DFT results

theta-Al2O3, O monovacancy, charge -1, spin 1/2, on the O site with 3 Al at a mean 1.79 Å, about Cs symmetry, nucleus: Al with 3 O at 1.81 to 1.88 Å and 1 Al at 2.46 Å, 3.04 Å from the atom with the most spin, mean of 2 alike
functional: DD-PBE0 on HSE06 geometries
remark: the isotropic part lacks core polarization
²⁷Al isotropic hyperfine coupling constant: 164 MHz
axial part b of the aluminum-27 hyperfine interaction (A∥ = A_iso + 2b): 23.8 MHz

4H-SiC (space group P63mc, No. 186), Hf atom occupying a Si lattice site, polytype 4H, quasicubic silicon site, 1×10^20 charge-neutral defects per cm³, mean over all directions
functional: PBEsol (partly with r²SCAN force constants) + T-matrix and Boltzmann transport
remark: the same calculation in r2SCAN missed its lab check; from a small supercell, whose images affect the defect strongly
phonon thermal conductivity at 200 K: 169 W/m·K
phonon thermal conductivity at 400 K: 103 W/m·K
phonon thermal conductivity at 600 K: 76.1 W/m·K

(31-43) twin boundary in hcp Re
functional: PBEsol
remark: not checked against measurements
work of separation of the interface: 5.96 J/m^2

methylated a-SiO2 slab modeling SiOCH, bearing 2.8 Si-CH3 groups and 1.4 OH groups per nm², (dimethylamino)dimethyl(3,3,3-trifluoropropyl)silane adsorbed, 1.45 nm² supercell
functional: r²SCAN+rVV10
remark: not checked against measurements; one patch of a glass that a learned potential made; the slab may have a lower form
molecular E_ads, negative for exothermic adsorption: -0.93 eV

SiH adsorbed on Rh(211), surface cell area 1.07 nm²
functional: rev-vdW-DF2
Φ at 15.0 adsorbates per nm²: 4.36 eV
mean atoms-in-molecules (Bader) net charge per adsorbate at 15.0 per square nanometre: 0.57 e

wurtzite AlN (space group P63mc), Au on Al's site, charge -2
functional: r2SCAN
remark: rough, as an atom is too loosely held to be harmonic
smallest eigenvalue of the on-site force-constant matrix of Au: 3.5 eV/Å²
on-site force constant of Au along the intermediate principal axis: 3.5 eV/Å²
on-site IFC of Au (stiffest axis): 8.3 eV/Å²

single W adatom on Si-substituted Ta(110) (Si in 1/4 of the top layer)
functional: transition-state theory on r²SCAN+rVV10
remark: not checked against measurements; a lower route may have been missed; the adatom is metastable, as it's lower once it enters or rearranges the surface; the added element's arrangement is assumed
Γ_hop per path in the easiest direction at 25 °C: 1.2e-20 s⁻¹
Γ_hop per path in the easiest direction at 100 °C: 4.1e-14 s⁻¹
Γ_hop per path in the easiest direction at 250 °C: 1.2e-06 s⁻¹
Γ_hop per path in the easiest direction at 400 °C: 0.016 s⁻¹

adsorbed CH3NHCHCH2 on Ru(0001)
functional: detailed balance with unit sticking on optB88-vdW//rev-vdW-DF2
remark: the same calculation in rev-vdW-DF2 missed its lab check on binding energies
lg(k_des/s⁻¹) at T = 200 °C: -2.1
lg(k_des/s⁻¹) at T = 300 °C: 1.5
lg(k_des/s⁻¹) at T = 400 °C: 4.0